## LiCuIn2Te4 (space group I-4), +3% biaxial strain in the (001) plane, other dimensions held
PET-MAD-S 1.6 (machine-learned potential) results
ΔE vs. the undeformed cell: 12.26 meV/atom
average in-plane stress (tensile positive): 1.948 GPa

## Na2HCl (space group No. 166), +3% isotropic strain within the (0001) plane
PET-MAD-S 1.6 (machine-learned potential) results
ΔE vs. the undeformed cell: 5.172 meV/atom
average in-plane stress (tensile positive): 1.415 GPa

## Ti6SeS5 (space group No. 187), (0001) plane strained biaxially by +1.5%, remaining dimensions unchanged
PET-OMat-S (machine-learned potential) results
ΔE vs. the undeformed cell: 5.110 meV/atom
average in-plane stress (tensile positive): 3.425 GPa

## Sr3MgPtO6 (space group R-3c), -0.8% uniaxial strain along [1-100]
DFT (PBE) results
ΔE vs. the undeformed cell: 0.486 meV/atom
tension-positive uniaxial stress: -1.213 GPa